Computed values

## O_i point defect near the interface of a-Al$_2$O$_3$ on a-InGaZnO$_4$, on the amorphous InGaZnO$_4$ side of interface 2 at 0.5 Å, 1 O + 1 Zn neighbours in the +2 state and 1 Al + 2 In + 1 Zn in the -2 state
HISS results
remark: one site in one model; not converged with the cell's size; the same calculation in HSE06 missed its lab check
(+2/+1) charge transition level above the a-InGaZnO$_4$ VBM: 1.18 eV

## orthorhombic RhSi (rhodium silicide) (Pnma, orthorhombic), freestanding (010) thin film (t = 0.77 nm), conduction along [100] at 300 K, 5 atomic planes thick
r²SCAN results
remark: not checked against measurements; magnetic here, unlike the bulk, perhaps spuriously; functionals differ widely on its moments
width-normalized ballistic conductance: 2.61 G₀/nm
specific ballistic conductance G$_b$/A: 0.262 ×10¹⁵ S/m²
area-normalized ballistic conductance relative to bulk: 2.24
conductivity relative to bulk at the same constant relaxation time: 3.75
ratio of majority-spin to total ballistic conductance: 33 %

## β-Si$_3$N$_4$(0001) with NH$_2$ and NH coverages of 6.0 and 6.0 nm⁻², band of the antisymmetric N-H stretch of hydrogen-bonded NH2 bonded to Ru and Si (one mode per cell) at the reacting site after the step Ru(dmbd)(CO)3 → Ru(dmbd)(CO)2* + CO (dmbd = 2,3-dimethylbutadiene), 1.5 nm² per periodic cell
PBEsol results
remark: the product may have lower forms
⟨d⟩ of the stretching bonds: 1.030 Å

## wurtzite Al$_{0.86}$B$_{0.14}$N(0001) film sandwiched between Si-terminated CoSi$_2$(111) electrodes under short-circuit conditions, 8 cation planes, ordered alloy with zigzag minority-cation chains, fluorite CoSi$_2$ in-plane strained to the film, abrupt interfaces and one domain
PBEsol with a finer k-mesh on r2SCAN+rVV10 geometries results
remark: the same calculation in HSE06 missed its lab check; the electrode is strained by up to 7.1%; an electrode reconstructed
E$_C$ − E$_F$ at the interface that the polarisation points away from: 2.31 eV
electron barrier height for polarization directed toward the interface: 2.55 eV
p-type Schottky barrier with polarisation pointing away from the interface: 2.17 eV
hole Schottky barrier height with polarization pointing toward the interface: 1.93 eV

## H_O (one H on an O site) in amorphous In-Al-Zn oxide with In:Al:Zn = 3:1:2, q = 0, d(H–Zn) = 1.93 Å, d(H–In) = 2.05, 2.11 Å, nearest H···O = 2.76 Å
r²SCAN results
remark: a learned potential made the glass
net Bader charge of H: -0.49 e

## ordered Hf$_{0.5}$Zr$_{0.5}$O$_2$ (Pc, monoclinic), complex of a fluorine dopant on an oxygen site and a silicon dopant on a hafnium site, polar orthorhombic phase, alternating Hf/Zr (001) layers, charge state 0, S = 1/2, O site coordinated by 2 Hf and 1 Zr (average distance 2.11 Å), approximately C1 symmetry
DD-PBE0 on HSE06 geometries results
remark: this charge is never the stable one
combined contribution of all fluorine atoms to the net spin magnetisation: 0.04 electrons
combined contribution of all hafnium atoms to the net spin magnetisation: 0.02 electrons
combined contribution of all oxygen atoms to the net spin magnetisation: 0.31 electrons
combined contribution of all silicon atoms to the net spin magnetisation: 0.59 electrons
combined contribution of all zirconium atoms to the net spin magnetisation: 0.04 electrons

## CuInP$_2$S$_6$-type monolayer of CuBiP$_2$S$_6$, relaxed from polar initial geometry, dipole pointing upward
HSE06 on r2SCAN+rVV10 geometries results
remark: not checked against measurements
out-of-plane polarization P_2D (positive upward): 2.51 pC/m
electrostatic potential step ΔV (upper minus lower vacuum): 0.284 V

## theta-aluminum oxide, interstitial hydrogen, net magnetization 1 μB (q = 0), 0 μB (q = -1)
r2SCAN + one-dimensional multiphonon theory with HSE06 coupling results
remark: one charge is never the lowest (negative U); from an extrapolated curve; such values missed their lab check badly, and real capture can be far faster
electron capture cross section by direct multiphonon emission at room temperature for the defect in charge state 0: 3.4e-14 cm²